the aqueous cleavage of the Si-N bond of Si(OH)3-NH2 (a cluster model of silicon nitride) by acid hydrolysis with H3O⁺ (2 further explicit waters, etchant at 1 mol/L, an alternative to the lowest path found, associative path) was studied in r2SCAN-D4/SMD//B3LYP-D4 (remark: this method missed its lab check; ωB97M-V's Si-N barriers are far below those from measured etch rates), where its Gibbs energy barrier at 25 °C (largest rise from the reactants or any minimum reached first) equals 29.7 kJ/mol.
Within LC-ωPBE-D3(BJ)/SMD//B3LYP-D4, the aqueous cleavage of the Si-O bond of Si(OH)2-O in the ring Si(OH)2O(Si(OH)2O) (a cluster model of strained SiO2) by H3PO4 (explicit solvation by 3 further H2O, 1 mol dm⁻³ etchant, associative mechanism as an alternative to the lowest route found) (remark: this method missed its lab check; a structure keeps a stray imaginary mode) is found to have a Gibbs energy barrier at 25 °C (largest rise from the reactants or any minimum reached first) of 19.4 kJ/mol.
the aqueous cleavage of the In-O bond of In(OH)2(H2O)-OSn(OH)3 (a cluster model of an oxide of In, Ga, Zn or Sn, such as IGZO or ITO) by OH⁻ (hydrolysis in 1 M etchant with 3 extra explicit solvent waters) was studied in ωB97M-V/C-PCM//B3LYP-D4 (remark: this method missed its lab check; the metal has fewer neighbors than in many solids, so may react far more easily than its film; the metal may hold too few waters; ωB97M-V's barriers on metals are below measured ones; forms with a further bridge, which can be much lower, were left out), where its Gibbs energy barrier at 25 °C (largest rise from the reactants or any minimum reached first) equals 46.9 kJ/mol and its log10 of the Eyring rate per bond in s⁻¹ (25 °C, 1 mol/L of etchant) equals 4.6.
aqueous-phase hydrolytic cleavage of the Si–Cl bond of SiCl2(OH)-Cl with H3O⁺ as the acid (1 M etchant, 3 more waters treated explicitly, associative channel) was studied in ωB97M-V/SMD//B3LYP-D4 (remark: this method missed its lab check; probably too high, as the hydronium must stay beside the bond), where its Gibbs energy barrier at 25 °C (largest rise from the reactants or any minimum reached first) equals 71.4 kJ/mol, its log10 of the Eyring rate per bond in s⁻¹ (25 °C, 1 mol/L of etchant) equals 0.3 and its log10 of the second-order Eyring rate constant per bond in L mol⁻¹ s⁻¹ (25 °C, dilute limit) equals 0.3.
Within ωB97M-V/SMD//B3LYP-D4, Si-O cleavage by aqueous HF/H3PO4 in a Si(OSiH3)3-OH cluster representing SiO2 (3 extra explicit H2O, [preassociated etchant] = 1 M, associative mechanism) (remark: this method missed its lab check) is found to have a Gibbs energy barrier at 25 °C (largest rise from the reactants or any minimum reached first) of 54.5 kJ/mol and a log10 of the Eyring rate per bond in s⁻¹ (25 °C, 1 mol/L of preassociated etchant) of 3.2.
Within r2SCAN-D4/SMD//B3LYP-D4, the attack of HCl(aq) that breaks the Si–N bond of Si(NHSiH3)2F-NHSiH3 (a cluster representing silicon nitride) (with 3 extra waters treated explicitly, 1 mol L⁻¹ preassembled etchant, via an associative path other than the lowest path identified) (remark: this method missed its lab check; ωB97M-V's Si-N barriers are far below those from measured etch rates) is found to have a Gibbs energy barrier at 25 °C (largest rise from the reactants or any minimum reached first) of 54.8 kJ/mol.
Within LC-ωPBE-D3(BJ)/SMD//B3LYP-D4, the aqueous cleavage of the Si-Si bond of SiH2(OH)-SiH2PH2 (a cluster model of phosphorus-doped silicon) by water (in neat water with 3 additional explicit waters, direct route without adduct formation) (remark: this method missed its lab check) is found to have a Gibbs energy barrier at 25 °C (largest rise from the reactants or any minimum reached first) of 118.5 kJ/mol and a log10 of the Eyring rate per bond in s⁻¹ (25 °C, in pure water) of -8.0.
Within ωB97M-V/SMD//B3LYP-D4, oxidation by aqueous HO2⁻ of the Ge–Ge bond in germanium modeled as a GeH(GeH3)2–GeH3 cluster (single-step oxidation in 1 M etchant, 3 extra water molecules treated explicitly) (remark: this method missed its lab check; ωB97M-V's barriers for Ge and SiGe are far above those from measured etch rates) is found to have a Gibbs energy barrier at 25 °C (largest rise from the reactants or any minimum reached first) of 118.8 kJ/mol, a log10 of the Eyring rate per bond in s⁻¹ (25 °C, 1 mol/L of etchant) of -8.0 and a log10 of the second-order Eyring rate constant per bond in L mol⁻¹ s⁻¹ (25 °C, dilute limit) of -8.0.
Within ωB97M-V/SMD//B3LYP-D4, Si–O bond cleavage in Si(OH)3-OH via acid hydrolysis with H3O⁺ in water (explicit solvation by 3 further H2O, 1 mol dm⁻³ etchant, associative mechanism as an alternative to the lowest route found) (remark: this method missed its lab check; probably too high, as the hydronium must stay beside the bond) is found to have a Gibbs energy barrier at 25 °C (largest rise from the reactants or any minimum reached first) of 73.6 kJ/mol.
aqueous-phase scission of the germanium–silicon bond in GeH3-SiH3 (a molecular model for SiGe) by the OH⁻ ion (extra explicit H2O: 3, etchant: 1 mol/L, pathway: direct, no adduct) was studied in r2SCAN-D4/SMD//B3LYP-D4 (remark: this method missed its lab check; ωB97M-V's barriers for Ge and SiGe are far above those from measured etch rates), where its Gibbs energy barrier at 25 °C (largest rise from the reactants or any minimum reached first) equals 115.6 kJ/mol and its log10 of the Eyring rate per bond in s⁻¹ (25 °C, 1 mol/L of etchant) equals -7.5.
Within DLPNO-CCSD(T)/CBS//B3LYP-D4 plus ωB97M-V/SMD solvation, the aqueous-phase scission of the Si-C linkage by HF in the Si(OH)2F-CH3 cluster representing a low-κ SiCOH dielectric (explicit solvation by 3 further H2O, 1 mol dm⁻³ etchant, associative mechanism as an alternative to the lowest route found) (remark: this method missed its lab check) is found to have a Gibbs energy barrier at 25 °C (largest rise from the reactants or any minimum reached first) of 161.0 kJ/mol.
the aqueous cleavage of the Hf-O bond of Hf(OH)3-OSi(OH)3 (a cluster model of a silicate of Hf) by HF (3 further explicit waters, etchant at 1 mol/L, a path on which the metal first binds the new group) was studied in LC-ωPBE-D3(BJ)/SMD//B3LYP-D4 (remark: this method missed its lab check; the metal has fewer neighbors than in many solids, so may react far more easily than its film; the metal may hold too few waters; ωB97M-V's barriers on metals are below measured ones; forms with a further bridge, which can be much lower, were left out), where its Gibbs energy barrier at 25 °C (largest rise from the reactants or any minimum reached first) equals 60.8 kJ/mol and its log10 of the Eyring rate per bond in s⁻¹ (25 °C, 1 mol/L of etchant) equals 2.1.
the aqueous cleavage of the Si-O bond of SiF-O at a corner of the cage Si4O6, whose other corners bear H (a cluster model of SiO2) by acid hydrolysis with H3O⁺ (1 M etchant, 3 more waters treated explicitly, associative channel) was studied in ωB97M-V/C-PCM//B3LYP-D4 (remark: this method missed its lab check; probably too high, as the hydronium must stay beside the bond), where its Gibbs energy barrier at 25 °C (largest rise from the reactants or any minimum reached first) equals 72.4 kJ/mol and its log10 of the Eyring rate per bond in s⁻¹ (25 °C, 1 mol/L of etchant) equals 0.1.
the aqueous cleavage of the W-O bond of WO2(OH)-OWO2OH (a cluster model of WO3) by NH2OH (by its O) (3 further explicit waters, etchant at 1 mol/L, a path on which the metal first binds the new group) was studied in r2SCAN-D4/SMD//B3LYP-D4 (remark: this method missed its lab check; rough, as its top isn't a saddle; B3LYP-D4 and ωB97M-V disagree, so the saddle may be misplaced; the metal has fewer neighbors than in many solids, so may react far more easily than its film; the metal may hold too few waters; ωB97M-V's barriers on metals are below measured ones; forms with a further bridge, which can be much lower, were left out), where its Gibbs energy barrier at 25 °C (largest rise from the reactants or any minimum reached first) equals 54.8 kJ/mol and its log10 of the Eyring rate per bond in s⁻¹ (25 °C, 1 mol/L of etchant) equals 3.2.
the aqueous cleavage of the Si-O bond of SiF2-O in the ring SiF2O(SiH2O)3 (a cluster model of SiO2) by HF (1 M etchant, 3 more waters treated explicitly, associative channel) was studied in r2SCAN-D4/SMD//B3LYP-D4 (remark: this method missed its lab check), where its Gibbs energy barrier at 25 °C (largest rise from the reactants or any minimum reached first) equals 39.8 kJ/mol and its log10 of the Eyring rate per bond in s⁻¹ (25 °C, 1 mol/L of etchant) equals 5.8.
the aqueous oxidation of the Si-Si bond of SiH(SiH3)2-SiH3 (a cluster model of silicon) by H2O2 with HF (3 further explicit waters, etchant at 1 mol/L, its parts already together, multistep oxidation) was studied in LC-ωPBE-D3(BJ)/SMD//B3LYP-D4 (remark: this method missed its lab check), where its Gibbs energy barrier at 25 °C (largest rise from the reactants or any minimum reached first) equals 141.6 kJ/mol and its log10 of the Eyring rate per bond in s⁻¹ (25 °C, 1 mol/L of preassociated etchant) equals -12.0.
the aqueous cleavage of the Si-N bond of Si(OH)3-NHSiH3 (a cluster model of silicon nitride) by H2SO4 (3 further explicit waters, etchant at 1 mol/L, its parts already together, associative path) was studied in LC-ωPBE-D3(BJ)/SMD//B3LYP-D4 (remark: this method missed its lab check; ωB97M-V's Si-N barriers are far below those from measured etch rates), where its Gibbs energy barrier at 25 °C (largest rise from the reactants or any minimum reached first) equals 29.6 kJ/mol and its log10 of the Eyring rate per bond in s⁻¹ (25 °C, 1 mol/L of preassociated etchant) equals 7.6.
Within LC-ωPBE-D3(BJ)/SMD//B3LYP-D4, the aqueous cleavage of the Si-O bond of Si(OSi(OH)3)2(OH)-OSi(OH)3 (a cluster model of SiO2) by OH⁻ (3 further explicit waters, etchant at 1 mol/L, an alternative to the lowest path found, associative path) (remark: this method missed its lab check) is found to have a Gibbs energy barrier at 25 °C (largest rise from the reactants or any minimum reached first) of 75.1 kJ/mol.
the aqueous cleavage of the Sc-O bond of Sc(OH)2(H2O)-OSc(OH)2(H2O) (a cluster model of Sc2O3) by HF2⁻ (3 further explicit waters, etchant at 1 mol/L, an alternative to the lowest path found, a path on which the metal first binds the new group) was studied in r2SCAN-D4/SMD//B3LYP-D4 (remark: this method missed its lab check; the metal has fewer neighbors than in many solids, so may react far more easily than its film; the metal may hold too few waters; ωB97M-V's barriers on metals are below measured ones; forms with a further bridge, which can be much lower, were left out), where its Gibbs energy barrier at 25 °C (largest rise from the reactants or any minimum reached first) equals 48.0 kJ/mol.
Si-O bond scission in Si(OSiH3)2(CH3)-OSiH3 (low-k SiCOH cluster model) by aqueous HF2⁻ in the presence of NH4⁺ (3 extra explicit H2O, [preassociated etchant] = 1 M, associative mechanism) was studied in ωB97M-V/C-PCM//B3LYP-D4 (remark: this method missed its lab check), where its Gibbs energy barrier at 25 °C (largest rise from the reactants or any minimum reached first) equals 73.1 kJ/mol and its log10 of the Eyring rate per bond in s⁻¹ (25 °C, 1 mol/L of preassociated etchant) equals 0.0.
Within PBE0-D3(BJ)/SMD//B3LYP-D4, Si-Si oxidation in Si(SiH3)F2-SiH3 (Si cluster model) by aqueous H2O2 + HCl (multi-step oxidation pathway, 3 extra explicit waters, 1 mol L⁻¹ pre-associated etchant) (remark: this method missed its lab check) is found to have a Gibbs energy barrier at 25 °C (largest rise from the reactants or any minimum reached first) of 70.5 kJ/mol and a log10 of the Eyring rate per bond in s⁻¹ (25 °C, 1 mol/L of preassociated etchant) of 0.4.
Within LC-ωPBE-D3(BJ)/SMD//B3LYP-D4, the hydrolysis of the Si–N linkage of the Si(OH)2-NH moiety in a ring-shaped silicon nitride model cluster, Si(OH)2NH(SiH2NH)2, in water with H3O⁺ acting as the acid (1 M etchant, 3 more waters treated explicitly, associative channel) (remark: this method missed its lab check; ωB97M-V's Si-N barriers are far below those from measured etch rates) is found to have a Gibbs energy barrier at 25 °C (largest rise from the reactants or any minimum reached first) of 44.5 kJ/mol and a log10 of the Eyring rate per bond in s⁻¹ (25 °C, 1 mol/L of etchant) of 5.0.
Within r2SCAN-D4/SMD//B3LYP-D4, the aqueous oxidation of the Si-Si bond of SiF-Si at a corner of a ten-atom cage cut from silicon and capped with H, as on a (111) face (a cluster model of silicon) by HO2⁻ (reactants plus 3 explicit H2O, etchant conc. 1 M, multistep oxidative route) (remark: this method missed its lab check) is found to have a Gibbs energy barrier at 25 °C (largest rise from the reactants or any minimum reached first, even off the path) of 61.3 kJ/mol and a log10 of the Eyring rate per bond in s⁻¹ (25 °C, 1 mol/L of etchant) of 2.1.
Within PBE0-D3(BJ)/SMD//B3LYP-D4, silicon nitride Si-N scission by HF2⁻ with NH4⁺ (aqueous, cluster model Si(OH)3-NHSiH3) (with 3 extra waters treated explicitly, 1 mol L⁻¹ preassembled etchant, via an associative path other than the lowest path identified) (remark: this method missed its lab check; ωB97M-V's Si-N barriers are far below those from measured etch rates) is found to have a Gibbs energy barrier at 25 °C (largest rise from the reactants or any minimum reached first) of 59.8 kJ/mol.